Simulation summary

NbAs [I41md], -2% biaxial strain in the (110) plane; r2SCAN; strain perpendicular to the (110) plane 0.879 %
MnIr₃ [P4/mmm, tetragonal], under biaxial strain of +2.25% in the (110) plane; PBEsol (remark: not the ground state); strain perpendicular to the (110) plane -1.001 %
T′-La₂CuO₄, under biaxial strain of +2% in the (110) plane; r2SCAN; strain perpendicular to the (110) plane -0.973 %
V₂Cr₃ [I4/mmm, tetragonal], under biaxial strain of -1% in the (110) plane; r2SCAN; strain perpendicular to the (110) plane 1.142 %
Al₃PAs₂ [I4̄m2, tetragonal], under biaxial strain of +1.6% in the (110) plane; r2SCAN; strain perpendicular to the (110) plane -1.558 %
Nb2Co [I4/mcm], -1.5% biaxial strain in the (110) plane; r2SCAN; strain perpendicular to the (110) plane 1.896 %
Li₂O [P4₂/mnm, tetragonal], under biaxial strain of -1.2% in the (110) plane; r2SCAN; strain perpendicular to the (110) plane 0.309 %
α-cristobalite SiO2 [P41212], +2% biaxial strain in the (110) plane; HSE06; strain perpendicular to the (110) plane 0.232 %
MgCdSc₈Zr₂ [I4/mmm, tetragonal], under biaxial strain of +0.8% in the (110) plane; r2SCAN; strain perpendicular to the (110) plane -0.467 %
Ta₂Pb [I4/mmm, tetragonal], under biaxial strain of -2.4% in the (110) plane; r2SCAN; strain perpendicular to the (110) plane 1.599 %
SrAl₂S₄ [I422, tetragonal], under biaxial strain of -0.8% in the (110) plane; r2SCAN; strain perpendicular to the (110) plane 0.555 %
Sn₃Ge₅ [P4̄m2, tetragonal], under biaxial strain of +0.75% in the (110) plane; r2SCAN; strain perpendicular to the (110) plane -0.619 %